## Sn5S6Se4 [C2/m], sheet, 2 layers
r²SCAN+D3(BJ)-ATM results
ionisation energy: 6.5 eV

## Ba₂CaB₂S₆ (100) [C2/m, No. 12], 5.0 Å film
DFT-r2SCAN results
ionisation energy: 4.4 eV